Computed values

[r2SCAN] TiTaN2 [I41/amd], F trapped at a vacancy of Ti, F next to 6 N and 2 Ta and 1 Ti (remark: the real crystal is probably full of vacancies, unlike this ideal one): shortest F-N distance = 2.16 Å, shortest F-Ta distance = 2.16 Å, shortest F-Ti distance = 2.20 Å, distance of F from the nearest ideal Ti site (a vacated one) = 0.90 Å